Computed values

[WC] GaAlInP3 (P3m1): theoretical minimum direct energy gap = 1.080 eV